Relaxed structures from a DFT study of the reaction Ni(CO)4 → Ni(CO)3* + CO* (dissociative adsorption) on bare Cu(111)

They can include metastable forms and reference structures, such as a clean host or a free molecule. Learned potentials proposed many of the starting structures, and made any amorphous part.

A slab (C4Cu64NiO4), relaxed in r2SCAN+rVV10 with the first 32 atoms held:
73
Lattice="10.07 0 0 -5.035 8.7209 0 0 0 25" pbc="T T F"
Cu 0 1.454 6
Cu 2.518 1.454 6
Cu 5.035 1.454 6
Cu 7.553 1.454 6
Cu -1.259 3.634 6
Cu 1.259 3.634 6
Cu 3.776 3.634 6
Cu 6.294 3.634 6
Cu -2.517 5.814 6
Cu 0 5.814 6
Cu 2.517 5.814 6
Cu 5.035 5.814 6
Cu -3.776 7.994 6
Cu -1.259 7.994 6
Cu 1.259 7.994 6
Cu 3.776 7.994 6
Cu 1.259 0.727 8.056
Cu 3.776 0.727 8.056
Cu 6.294 0.727 8.056
Cu 8.811 0.727 8.056
Cu 0 2.907 8.056
Cu 2.517 2.907 8.056
Cu 5.035 2.907 8.056
Cu 7.552 2.907 8.056
Cu -1.259 5.087 8.056
Cu 1.259 5.087 8.056
Cu 3.776 5.087 8.056
Cu 6.294 5.087 8.056
Cu -2.518 7.267 8.056
Cu 0 7.267 8.056
Cu 2.518 7.267 8.056
Cu 5.035 7.267 8.056
Cu 2.513 0.008 10.092
Cu 5.028 0.021 10.108
Cu 7.542 0.008 10.091
Cu 10.062 0.005 10.093
Cu 1.256 2.186 10.093
Cu 3.785 2.194 10.146
Cu 6.27 2.194 10.145
Cu 8.799 2.185 10.091
Cu 5.027 4.346 10.146
Cu -0.007 4.367 10.08
Cu 2.523 4.357 10.11
Cu 7.531 4.356 10.108
Cu -1.264 6.544 10.08
Cu 1.249 6.544 10.08
Cu 3.77 6.54 10.093
Cu 6.285 6.54 10.092
Cu 2.472 1.44 12.117
Cu 7.578 1.439 12.118
Cu -0.01 1.453 12.133
Cu -1.242 3.633 12.106
Cu 1.222 3.633 12.108
Cu -2.519 5.844 12.104
Cu -0.009 5.819 12.106
Cu 2.499 5.846 12.108
Cu 5.025 5.86 12.117
Cu -3.792 8.003 12.131
Cu -1.286 7.98 12.104
Cu 1.268 7.98 12.106
Cu 3.772 8.003 12.133
Cu 5.026 1.404 12.24
Cu 3.716 3.668 12.241
Cu 6.332 3.666 12.241
C 5.007 0.968 14.142
C 3.342 3.891 14.14
C 6.698 3.898 14.146
Ni 5.027 2.911 14.264
O 4.991 0.082 14.892
O 2.585 4.332 14.901
O 7.458 4.353 14.895
C 5.024 2.909 16.036
O 5.017 2.909 17.171

A slab (C4Cu64NiO4), relaxed in r2SCAN+rVV10 with the first 32 atoms held:
73
Lattice="10.07 0 0 -5.035 8.7209 0 0 0 25" pbc="T T F"
Cu 0 1.454 6
Cu 2.518 1.454 6
Cu 5.035 1.454 6
Cu 7.552 1.454 6
Cu -1.259 3.634 6
Cu 1.259 3.634 6
Cu 3.776 3.634 6
Cu 6.294 3.634 6
Cu -2.518 5.814 6
Cu 0 5.814 6
Cu 2.518 5.814 6
Cu 5.035 5.814 6
Cu -3.776 7.994 6
Cu -1.259 7.994 6
Cu 1.259 7.994 6
Cu 3.776 7.994 6
Cu 1.259 0.727 8.056
Cu 3.776 0.727 8.056
Cu 6.294 0.727 8.056
Cu 8.811 0.727 8.056
Cu 0 2.907 8.056
Cu 2.518 2.907 8.056
Cu 5.035 2.907 8.056
Cu 7.552 2.907 8.056
Cu -1.259 5.087 8.056
Cu 1.259 5.087 8.056
Cu 3.776 5.087 8.056
Cu 6.294 5.087 8.056
Cu -2.518 7.267 8.056
Cu 0 7.267 8.056
Cu 2.518 7.267 8.056
Cu 5.035 7.267 8.056
Cu 2.511 0.004 10.098
Cu 5.026 0.004 10.098
Cu 7.544 0.004 10.1
Cu 10.062 0.005 10.101
Cu 1.251 2.185 10.1
Cu 3.769 2.184 10.1
Cu 6.285 2.185 10.101
Cu 8.803 2.185 10.101
Cu -0.008 4.365 10.101
Cu 2.51 4.365 10.099
Cu 5.027 4.365 10.099
Cu 7.544 4.366 10.101
Cu -1.266 6.547 10.098
Cu 1.25 6.545 10.099
Cu 3.769 6.546 10.099
Cu 6.287 6.546 10.099
Cu -0.009 1.46 12.137
Cu 2.509 1.456 12.135
Cu 5.025 1.456 12.135
Cu 7.543 1.459 12.137
Cu -1.268 3.639 12.138
Cu 1.251 3.64 12.134
Cu 3.767 3.638 12.132
Cu 6.283 3.639 12.134
Cu -2.525 5.821 12.135
Cu -0.011 5.822 12.135
Cu 2.508 5.821 12.131
Cu 5.027 5.82 12.131
Cu -3.783 8 12.135
Cu -1.268 7.999 12.139
Cu 1.247 8 12.136
Cu 3.767 7.999 12.134
O 1.216 3.649 15.261
O 6.373 3.613 15.278
O 3.811 8.096 15.282
C 8.848 0.49 15.517
C 0.255 3.087 15.503
C 7.343 3.063 15.513
Ni -1.228 2.215 16.026
C -1.215 2.225 17.822
O -1.202 2.236 18.96

A slab (C4Cu64NiO4), relaxed in r2SCAN+rVV10 with the first 32 atoms held:
73
Lattice="10.07 0 0 -5.035 8.7209 0 0 0 25" pbc="T T F"
Cu 0 1.454 6
Cu 2.518 1.454 6
Cu 5.035 1.454 6
Cu 7.553 1.454 6
Cu -1.259 3.634 6
Cu 1.259 3.634 6
Cu 3.776 3.634 6
Cu 6.294 3.634 6
Cu -2.517 5.814 6
Cu 0 5.814 6
Cu 2.517 5.814 6
Cu 5.035 5.814 6
Cu -3.776 7.994 6
Cu -1.259 7.994 6
Cu 1.259 7.994 6
Cu 3.776 7.994 6
Cu 1.259 0.727 8.056
Cu 3.776 0.727 8.056
Cu 6.294 0.727 8.056
Cu 8.811 0.727 8.056
Cu 0 2.907 8.056
Cu 2.517 2.907 8.056
Cu 5.035 2.907 8.056
Cu 7.552 2.907 8.056
Cu -1.259 5.087 8.056
Cu 1.259 5.087 8.056
Cu 3.776 5.087 8.056
Cu 6.294 5.087 8.056
Cu -2.518 7.267 8.056
Cu 0 7.267 8.056
Cu 2.518 7.267 8.056
Cu 5.035 7.267 8.056
Cu 2.51 0.005 10.089
Cu 7.538 0.002 10.12
Cu 10.061 0.008 10.091
Cu 1.247 2.183 10.092
Cu 3.775 2.182 10.099
Cu 6.293 2.188 10.109
Cu 8.799 2.188 10.112
Cu -0.011 4.37 10.123
Cu 2.505 4.379 10.101
Cu 5.034 4.361 10.1
Cu 7.545 4.357 10.11
Cu -1.255 6.539 10.114
Cu 1.252 6.545 10.055
Cu 3.754 6.542 10.101
Cu 6.291 6.542 10.098
Cu 0.004 8.72 10.116
Cu 0.001 1.452 12.13
Cu 2.509 1.456 12.132
Cu 5.024 1.462 12.143
Cu 1.268 3.613 12.116
Cu 3.754 3.636 12.117
Cu -2.531 5.824 12.137
Cu 5.022 5.833 12.116
Cu -3.783 8.002 12.132
Cu -1.29 8.014 12.129
Cu 3.798 7.997 12.117
Cu 7.546 1.426 12.175
Cu -1.241 3.651 12.186
Cu 6.251 3.658 12.161
Cu -0.013 5.828 12.174
Cu 2.52 5.813 12.188
Cu 1.241 7.997 12.178
C 1.259 6.536 13.588
Ni 7.506 2.921 14.159
C -1.052 3.671 14.726
C 6.066 3.8 14.732
O 1.238 6.541 14.75
C 7.56 1.255 14.783
O -0.137 4.049 15.303
O 5.2 4.329 15.264
O 7.655 0.279 15.373

A slab (C4Cu64NiO4), relaxed in r2SCAN+rVV10 with the first 32 atoms held:
73
Lattice="10.07 0 0 -5.035 8.7209 0 0 0 25" pbc="T T F"
Cu 0 1.454 6
Cu 2.518 1.454 6
Cu 5.035 1.454 6
Cu 7.553 1.454 6
Cu -1.259 3.634 6
Cu 1.259 3.634 6
Cu 3.776 3.634 6
Cu 6.294 3.634 6
Cu -2.517 5.814 6
Cu 0 5.814 6
Cu 2.517 5.814 6
Cu 5.035 5.814 6
Cu -3.776 7.994 6
Cu -1.259 7.994 6
Cu 1.259 7.994 6
Cu 3.776 7.994 6
Cu 1.259 0.727 8.056
Cu 3.776 0.727 8.056
Cu 6.294 0.727 8.056
Cu 8.811 0.727 8.056
Cu 0 2.907 8.056
Cu 2.517 2.907 8.056
Cu 5.035 2.907 8.056
Cu 7.552 2.907 8.056
Cu -1.259 5.087 8.056
Cu 1.259 5.087 8.056
Cu 3.776 5.087 8.056
Cu 6.294 5.087 8.056
Cu -2.518 7.267 8.056
Cu 0 7.267 8.056
Cu 2.518 7.267 8.056
Cu 5.035 7.267 8.056
Cu 2.51 0.006 10.096
Cu 5.029 0.012 10.096
Cu 7.545 0.014 10.101
Cu 10.064 0.006 10.095
Cu 1.252 2.185 10.086
Cu 3.76 2.173 10.114
Cu 6.288 2.185 10.131
Cu 8.812 2.17 10.122
Cu -0.014 4.36 10.097
Cu 2.52 4.361 10.101
Cu 5.036 4.36 10.098
Cu 7.537 4.36 10.098
Cu -1.262 6.539 10.084
Cu 3.766 6.54 10.085
Cu -3.784 6.561 10.115
Cu 1.253 6.55 10.103
Cu -1.264 3.648 12.135
Cu 3.767 3.643 12.143
Cu 1.25 3.662 12.122
Cu -2.519 5.83 12.115
Cu -0.008 5.819 12.132
Cu 2.509 5.818 12.136
Cu 5.017 5.831 12.118
Cu -1.258 7.974 12.107
Cu 1.248 7.989 12.133
Cu 3.758 7.974 12.106
Cu 4.996 1.44 12.167
Cu 7.569 1.441 12.192
Cu -0.003 1.465 12.175
Cu 2.503 1.464 12.176
Cu 6.284 3.675 12.171
Cu -3.785 7.99 12.199
C 1.248 0.729 13.592
Ni 6.253 2.199 14.159
C 7.678 1.27 14.689
C 6.29 3.879 14.748
O 1.247 0.756 14.755
C 4.858 1.293 14.787
O 8.463 0.668 15.268
O 6.311 4.893 15.28
O 4.072 0.699 15.37

A slab (C4Cu64NiO4), relaxed in r2SCAN+rVV10 with the first 32 atoms held:
73
Lattice="10.07 0 0 -5.035 8.7209 0 0 0 25" pbc="T T F"
Cu 0 1.454 6
Cu 2.518 1.454 6
Cu 5.035 1.454 6
Cu 7.553 1.454 6
Cu -1.259 3.634 6
Cu 1.259 3.634 6
Cu 3.776 3.634 6
Cu 6.294 3.634 6
Cu -2.517 5.814 6
Cu 0 5.814 6
Cu 2.517 5.814 6
Cu 5.035 5.814 6
Cu -3.776 7.994 6
Cu -1.259 7.994 6
Cu 1.259 7.994 6
Cu 3.776 7.994 6
Cu 1.259 0.727 8.056
Cu 3.776 0.727 8.056
Cu 6.294 0.727 8.056
Cu 8.811 0.727 8.056
Cu 0 2.907 8.056
Cu 2.517 2.907 8.056
Cu 5.035 2.907 8.056
Cu 7.552 2.907 8.056
Cu -1.259 5.087 8.056
Cu 1.259 5.087 8.056
Cu 3.776 5.087 8.056
Cu 6.294 5.087 8.056
Cu -2.518 7.267 8.056
Cu 0 7.267 8.056
Cu 2.518 7.267 8.056
Cu 5.035 7.267 8.056
Cu 5.029 0.012 10.095
Cu 7.561 0 10.114
Cu 10.062 0.002 10.097
Cu 1.254 2.189 10.086
Cu 3.777 2.179 10.096
Cu 6.285 2.185 10.13
Cu 8.798 2.179 10.097
Cu -0.011 4.362 10.102
Cu 2.518 4.36 10.099
Cu 5.037 4.375 10.122
Cu 7.538 4.356 10.102
Cu -1.258 6.544 10.083
Cu 3.769 6.545 10.085
Cu 6.286 6.544 10.095
Cu 1.252 6.555 10.1
Cu -2.538 8.717 10.114
Cu 0.007 1.48 12.111
Cu 2.493 1.461 12.115
Cu -1.256 3.642 12.129
Cu 1.249 3.641 12.134
Cu 3.757 3.638 12.136
Cu -2.501 5.826 12.103
Cu -0.008 5.82 12.13
Cu 2.487 5.81 12.122
Cu -1.273 7.989 12.115
Cu 1.245 8 12.144
Cu 4.993 1.441 12.162
Cu 7.575 1.441 12.164
Cu 6.288 3.668 12.195
Cu 5.017 5.821 12.17
Cu -3.777 8.005 12.199
Cu 3.765 7.993 12.179
C 5.03 7.267 13.592
Ni 6.278 2.144 14.155
C 6.438 3.853 14.637
C 7.72 1.34 14.816
C 4.771 1.409 14.752
O 5.012 7.243 14.755
O 6.608 4.841 15.194
O 3.86 0.969 15.288
O 8.601 0.924 15.415

A slab (C4Cu64NiO4), relaxed in r2SCAN+rVV10 with the first 32 atoms held:
73
Lattice="10.07 0 0 -5.035 8.7209 0 0 0 25" pbc="T T F"
Cu 0 1.454 6
Cu 2.518 1.454 6
Cu 5.035 1.454 6
Cu 7.552 1.454 6
Cu -1.259 3.634 6
Cu 1.259 3.634 6
Cu 3.776 3.634 6
Cu 6.294 3.634 6
Cu -2.518 5.814 6
Cu 0 5.814 6
Cu 2.518 5.814 6
Cu 5.035 5.814 6
Cu -3.776 7.994 6
Cu -1.259 7.994 6
Cu 1.259 7.994 6
Cu 3.776 7.994 6
Cu 1.259 0.727 8.056
Cu 3.776 0.727 8.056
Cu 6.294 0.727 8.056
Cu 8.811 0.727 8.056
Cu 0 2.907 8.056
Cu 2.518 2.907 8.056
Cu 5.035 2.907 8.056
Cu 7.552 2.907 8.056
Cu -1.259 5.087 8.056
Cu 1.259 5.087 8.056
Cu 3.776 5.087 8.056
Cu 6.294 5.087 8.056
Cu -2.518 7.267 8.056
Cu 0 7.267 8.056
Cu 2.518 7.267 8.056
Cu 5.035 7.267 8.056
Cu 2.516 0.001 10.101
Cu 5.035 0 10.097
Cu 7.537 -0.001 10.097
Cu 10.057 0 10.101
Cu 1.252 2.191 10.101
Cu 3.767 2.183 10.088
Cu 6.286 2.198 10.122
Cu 8.806 2.183 10.088
Cu -0.007 4.374 10.097
Cu 2.511 4.374 10.097
Cu 5.039 4.358 10.122
Cu 7.534 4.358 10.122
Cu -1.258 6.54 10.097
Cu 1.251 6.545 10.129
Cu 3.762 6.54 10.097
Cu 6.287 6.547 10.088
Cu -0.003 1.455 12.135
Cu 2.502 1.455 12.136
Cu 5.001 1.454 12.109
Cu 7.567 1.453 12.109
Cu -1.251 3.621 12.109
Cu 1.25 3.631 12.136
Cu 3.75 3.621 12.109
Cu -2.534 5.842 12.109
Cu 5.034 5.843 12.108
Cu -3.786 8.006 12.136
Cu -1.276 8.003 12.138
Cu 3.774 8.004 12.136
Cu 6.284 3.639 12.242
Cu -0.036 5.803 12.172
Cu 2.537 5.803 12.17
Cu 1.248 8.031 12.172
C 6.286 3.64 14.08
Ni 1.254 6.548 14.162
C -0.195 5.676 14.711
C 2.735 5.73 14.704
C 1.226 8.236 14.716
O 6.241 0.531 15.248
O 6.289 3.64 15.216
O -1.065 5.15 15.242
O 3.629 5.24 15.232
